First-principles data

crystal & symmetry & case & theory & remark & result \\
\hline
zinc-blende Si$_{0.5}$Ge$_{0.5}$ & - & Si-site Re, an ordered alloy, charge 0, spin 1/2, about D2d symmetry, nucleus: Re with 4 Ge at 2.42 to 2.43 Å, part of the defect and with the most spin & r2SCAN on HSE06 geometries & transition-metal guests' couplings missed their lab check; the orbital term is left out, and may be large & axial ¹⁸⁷Re hyperfine coupling b (A∥ = a + 2b) -125 MHz \\
alpha-quartz SiO2 & P3221 & Mg on Si's site next to interstitial Cu, charge +2, spin 3/2, about C1 symmetry, nucleus: Mg with 4 O at 1.91 to 1.95 Å, part of the defect, 1.95 Å from the atom with the most spin & PBEsol on HSE06 geometries & - & net spin on the atom (in its Voronoi cell) -0.002 electrons \\
Si/Ce co-doped orthorhombic Pbcn HfO$_2$ with 3.12% Si and 3.12% Ce on the cation sites & - & relaxed lattice parameters and positions (zero stress), one Hf$_{30}$SiCeO$_{64}$ SQS, no configurational averaging & DFT-PBEsol & not checked against measurements & shortest edge of the pseudocubic cell 4.909 Å; middle edge of the pseudocubic cell 5.180 Å; longest edge of the pseudocubic cell 5.678 Å \\
cubic Y$_2$O$_3$ & - & Zr–Al defect pair (Zr$_{\mathrm{Y}}$–Al$_{\mathrm{Y}}$), charge 0, spin 1/2, on the Y site with 6 O at a mean 2.28 Å and the Y site with 6 O at a mean 2.28 Å, about C1 symmetry, nucleus: Al with 4 O at 1.82 to 1.86 Å, part of the defect, 3.26 Å from the atom with the most spin & PBEsol on HSE06 geometries & the isotropic part lacks core polarization & isotropic ²⁷Al hyperfine coupling a 55.1 MHz; axial ²⁷Al hyperfine coupling b (A∥ = a + 2b) 0.50 MHz \\
the third intermediate in the aqueous cleavage of the Ti-N bond of Ti(OH)3-NHTi(OH)3 (a cluster model of the oxidised surface of a nitride of Ti) by HO2⁻ (keeping its O-O bond) & - & 3 further explicit waters, etchant at 1 mol/L, a path on which the metal first binds the new group; at this point: with the bond whole and a new group other than water on the metal & B3LYP-D4/C-PCM & - & Ti-N distance (bond to the leaving group) 2.161 Å \\
wurtzite AlN & P6$_3$mc & Al-site Co, charge 0, spin 2, about Cs symmetry, nucleus: Al with 4 N at 1.89 to 1.91 Å, 3.06 Å from the atom with the most spin & r2SCAN on HSE06 geometries & the isotropic part lacks core polarization & isotropic ²⁷Al hyperfine coupling a 3.50 MHz; axial ²⁷Al hyperfine coupling b (A∥ = a + 2b) 0.91 MHz \\
ordered InAs$_{0.25}$P$_{0.75}$ & P$\bar{4}$3m & Li interstitial, atomically ordered alloy & HSE06 + a hydrogenic model with r2SCAN's band mass & a lower state may be missing; this method missed its lab check & transition level above valence band (+1/0) 1.15 eV; transition level below conduction band (+1/0) 0.00 eV \\
a-In–Ga–Zn–O with cation ratio In:Ga:Zn = 1:3:2 & - & In atom (bonded to 6 O; 3.83 Å from the defect) at an O vacancy (charge +2; the missing O was bonded to 1 In and 2 Ga; nearest metals Ga at 2.4 Å, In at 2.5 Å, Ga at 2.5 Å, Zn at 2.9 Å and Zn at 3.3 Å) & HSE06 on r2SCAN geometries & such values missed their lab check, which had only other elements; a learned potential made the glass; the sign means little, as η is near 1 & quadrupole coupling C_Q of ¹¹⁵In 214 MHz \\
a-In–Ga–Zn–O with cation ratio In:Ga:Zn = 1:3:6 & - & Ga atom (bonded to 4 O; 3.58 Å from the defect) at interstitial H (charge +1; as a hydroxyl; nearest metals Zn at 2.4 Å, Zn at 2.4 Å, Zn at 2.6 Å, Ga at 2.8 Å and Zn at 2.8 Å) & LAK on r2SCAN geometries & such values missed their lab check; a learned potential made the glass; includes a lasting rearrangement of the glass & quadrupole coupling C_Q of ⁷¹Ga 27.3 MHz \\
amorphous Zn2SiO4 & - & reaction Si-O + NH3 → Si-NH2 + H-O of one molecule with one Si-O bond, at one 1.61 Å bond picked as typical, with the attacked Si bonded to 4 O, and the leaving O to 1 Si and 2 Zn at angles of 108° and 143° to the bond & PBE0-D3(BJ) on r2SCAN+rVV10 geometries & a learned potential made the glass & theoretical gap of the cell at Γ (before the molecule comes) 4.85 eV; theoretical gap of the cell at Γ (with the molecule beside it, before it reacts) 4.79 eV \\
SnZn$_2$O$_4$ & P4$_1$22 & Ar interstitial, at the chemical-potential limit giving the lowest formation energy, Δμ(Ar) = 0 eV (elemental reference) & r2SCAN with HSE06 band edges & a lower state may be missing; not checked against measurements & formation energy with Fermi level at valence band top (charge +1) 4.34 eV; formation energy with Fermi level at valence band top (charge 0) 5.80 eV; formation energy with Fermi level in mid gap 5.80 eV \\
interstitial O near the Ge(001)/HfO$_2$ interface & - & 1.1 Å into the Ge from interface 1, the upper (001) face of Ge against HfO2, bonded to 2 Ge at charge +2, bonded to 1 Ge + 1 Hf at charge -2, Fermi level at the VBM of Ge, against O2 molecules & DFT-HSE06 & one site in one model; includes a wider rearrangement of the stack; not converged with the cell's size; not checked against measurements & formation energy (charge +2) -3.37 eV; formation energy (charge +1) -2.60 eV; formation energy (charge 0) -2.59 eV \\
Zr(CH3)2Cp2 adsorbed on Al-terminated D023-ZrAl3(110) & - & - & optB88-vdW//rev-vdW-DF2 & the same calculation in rev-vdW-DF2 missed its lab check & adsorption energy (negative if bound) -0.83 eV; formation energy (against Zr(s), CH4(g) and H2(g)) 9.87 eV \\
B1 MgO & - & vacancy–N defect pair (V$_{\mathrm{O}}$–N$_{\mathrm{O}}$), charge 0, spin 1/2, about C2v symmetry, nucleus: Mg with 1 N at 2.04 Å and 4 O at 2.04 to 2.13 Å, 3.14 Å from the atom with the most spin, mean of 2 alike & r2SCAN on HSE06 geometries & the isotropic part lacks core polarization & isotropic ²⁵Mg hyperfine coupling a -1.68 MHz; axial ²⁵Mg hyperfine coupling b (A∥ = a + 2b) -1.07 MHz \\
P-4m2 phase of Si$_3$Ge with bismuth substituted for 3.12% of its germanium atoms (3.8×10²⁰ dopants per cm³) & - & chemically ordered alloy, periodic neutral impurities, r2SCAN lattice of the undoped host, spin-orbit coupling neglected & LAK on r2SCAN geometries & not checked against measurements & number of free electrons per dopant 1 \\
InP (F-43m) with Tl replacing 3.12% of the In atoms (6.1×10²⁰ cm⁻³) & - & periodically repeated neutral impurity, at the pure host's r2SCAN+rVV10 lattice constants, SOC not included & HSE06 on r2SCAN geometries & not checked against measurements & dopant scattering potential for electrons (rms matrix element times cell volume, between states 0.93 Å⁻¹ apart and 0.90 eV from the band edge) 68 eV Å³ \\
gaseous GeF4(NMe3) & - & name: tetrafluoro(trimethylamine)germanium & binary-encounter-Bethe (BEB) theory on G0W0 levels//ωB97X-D3(BJ) & not checked against measurements & electron energy at the peak of the ionization cross section 94 eV \\
the gas-phase ligand exchange MoH3Cl + AlH3 → MoH4 + AlH2Cl & - & - & collision-limit rate theory on r2SCAN-D4//ωB97X-D3(BJ) & not checked against measurements; no saddle was found, and the real rate may be far lower; the pair may be trapped as a complex & log10 of an upper bound on the rate constant in cm³ molecule⁻¹ s⁻¹ (100 °C, high-pressure limit) -9.5; log10 of an upper bound on the rate constant in cm³ molecule⁻¹ s⁻¹ (200 °C, high-pressure limit) -9.5; log10 of an upper bound on the rate constant in cm³ molecule⁻¹ s⁻¹ (300 °C, high-pressure limit) -9.5; log10 of an upper bound on the rate constant in cm³ molecule⁻¹ s⁻¹ (400 °C, high-pressure limit) -9.5 \\
6-layer WSe$_2$ in AbA CaC BcB CaC AbA BcB stacking & - & stacking notation starts at the bottom, capitals mark anions & rev-vdW-DF2 & not checked against measurements; sensitive to the choice of valence shells & spacing between the facing atomic planes of layers 1 and 2 (from the bottom) 3.183 Å; spacing between the facing atomic planes of layers 2 and 3 (from the bottom) 3.184 Å; spacing between the facing atomic planes of layers 3 and 4 (from the bottom) 3.185 Å; spacing between the facing atomic planes of layers 4 and 5 (from the bottom) 3.183 Å; spacing between the facing atomic planes of layers 5 and 6 (from the bottom) 3.184 Å \\
gaseous Mo(vtms)(CO)5⁺ & - & doublet, cation of: pentacarbonyl(vinyltrimethylsilane)molybdenum & ωB97X-D3(BJ) & - & shortest Mo-C distance (center to ligand) 2.073 Å; longest Mo-C distance (center to ligand) 2.398 Å; smallest C-Mo-C angle 87 degrees; largest C-Mo-C angle 177 degrees; smallest C-Mo-vtms angle 89 degrees; largest C-Mo-vtms angle 175 degrees \\
homogeneous gas reaction CuCl + SiHCl → Cu(SiHCl$_2$) (bond insertion) & - & - & PBE0-D3(BJ)//ωB97X-D3(BJ) & the same calculation in ωB97M-V missed its lab check on transition metals' reaction enthalpies & reaction enthalpy at 298 K -239.7 kJ/mol \\
transition state for the gas-phase protolysis reaction ZrCl$_2$F$_2$ + HF → ZrClF$_3$ + HCl & - & singlet-state reaction & ωB97X-D3(BJ) & - & magnitude of the imaginary frequency 466 cm-1; total Hirshfeld charge on the first reactant's atoms 0.05 e \\
gaseous Pb2(hmds)2(OiPr)2 in the saturated vapor over solid Pb2(hmds)2(OiPr)2 & - & molecular solid, P$\bar{1}$, 1 f.u. per primitive cell & rev-vdW-DF2 & this method missed its lab check on differences between like compounds; melting and decomposition are ignored; this method overstates metal-organics' vapor pressures, on average over tenfold; this functional's sublimation energies depend on the pseudopotentials & mole fraction (at the temperature where the vapor pressure is 1 Torr) 0.87 \\
TiAl$_3$ & I4/mmm & unsupported (112) film with a thickness of 1.83 nm, made, D0₂₂ (tI8) phase, 8-atomic-layer film, temperature 300 K, current flowing along [1$\bar{1}$0] & RPBE on rescaled r2SCAN geometries & not checked against measurements; functionals differ widely on its moments & ballistic conductance per width 7.59 G₀/nm; ballistic conductance per cross-sectional area 0.317 ×10¹⁵ S/m²; ratio to the bulk's ballistic conductance per area 0.663; ratio to the bulk's conductivity (at the same constant relaxation time) 0.396 \\
ferroelectric orthorhombic HfO$_2$ & - & Hf-site Si, spin magnetic moments of 1 and 0 μB in charge states +1 and 0, respectively & DFT-HSE06 & such energies were too low in their lab check & vertical emission energy if radiative (electron capture at charge +1) 3.33 eV; vertical photoionization energy (hole release from charge +1) 2.76 eV \\
a-In–Ga–Zn–O with cation ratio In:Ga:Zn = 3:2:1 & - & Zn atom (bonded to 5 O; to 4 O without the defect; 3.77 Å from the defect) at interstitial H (charge -1; as a hydroxyl; nearest metals Ga at 2.3 Å, Zn at 2.6 Å, In at 2.7 Å, Ga at 2.7 Å and Ga at 3.0 Å) & LAK on r2SCAN geometries & such values missed their lab check; a learned potential made the glass; it may ionize in a larger cell; metals trap two of the electrons, and in HSE06 such forms are almost never as stable as charge +1 & quadrupole coupling C_Q of ⁶⁷Zn -17.9 MHz \\
ordered Ga$_{0.25}$Al$_{0.75}$P & P$\bar{4}$3m & Ga-site Be, atomically ordered alloy & r2SCAN with HSE06 band edges + a hydrogenic model with r2SCAN's band mass & this method missed its lab check & transition level above valence band (0/-1) 0.12 eV; transition level below conduction band (0/-1) 2.19 eV \\
amorphous In-Zn-O with In:Zn = 1:2 & - & O atom (bonded to 4 Zn; 2.98 Å from the defect) at an O vacancy (charge +2; the missing O was bonded to 4 Zn; nearest metals Zn at 2.0 Å, Zn at 2.4 Å, Zn at 2.8 Å, Zn at 2.8 Å and Zn at 3.1 Å) & DFT-r2SCAN & not checked against measurements; a learned potential made the glass; includes a lasting rearrangement of the glass; without the cell's charged background, about 0.2 eV higher per unit of positive charge; with the core hole its sign may differ & initial-state O 1s binding-energy shift (relative to its element's mean in the defect-free film) 0.80 eV; initial-state O 1s binding-energy shift (relative to the same atom without the defect) 0.40 eV \\
Li atom inserted into amorphous Ta$_{75}$Si$_{25}$ & - & relaxed from the largest voids, site-averaged & DFT-r2SCAN & a learned potential made the glass & Bader charge of Li (at rest) 0.78 e; Bader volume of Li (at rest) 2.5 Å³; magnetic moment of Li (at rest) 0 μB; distance from Li to its nearest atom (at rest) 2.27 Å \\
fluorite CaF$_2$ & - & Na–La defect pair (Na$_{\mathrm{Ca}}$–La$_{\mathrm{Ca}}$), ground-state structure at each charge state q & DFT-HSE06 & the supercell may bias an open shell's anisotropy; not checked against measurements & transition level above the valence band top at a hydrostatic volume change of -1.5% (+1/0) 0.802 eV; transition level above the valence band top at a hydrostatic volume change of +1.5% (+1/0) 0.827 eV; transition level above the valence band top at -2% biaxial strain in the (001) plane in the most favourable orientation (+1/0) 0.766 eV; transition level above the valence band top at +2% biaxial strain in the (001) plane in the most favourable orientation (+1/0) 0.807 eV; transition level above the valence band top at -1% strain under uniaxial stress along [110] in the most favourable orientation (+1/0) 0.808 eV; transition level above the valence band top at +1% strain under uniaxial stress along [110] in the most favourable orientation (+1/0) 0.813 eV \\
intermediate in the aqueous cleavage of the Si-N bond of Si(OH)3-N(SiH3)2 (a cluster model of silicon nitride) by acetic acid & - & 3 further explicit waters, etchant at 1 mol/L, associative path; at this point: adduct & ωB97M-V/SMD//B3LYP-D4 & - & Si-N Wiberg bond order (bond to the leaving group) 0.39; intrinsic atomic orbital charge on the central Si 1.84 e; intrinsic atomic orbital charge on the leaving N -1.10 e \\
diffusion of the Si vacancy along the coincidence interface of tetragonal MoSi2(110) with N-terminated WC-type TaN(0001) & - & 4:9 lattice match, 0.1° rotation, strains of 2.8% and 2.5% in TaN & DFT-r2SCAN & this method missed its lab check; an idealized interface & segregation energy from the same defect in bulk MoSi2 (negative if bound) -1.13 eV \\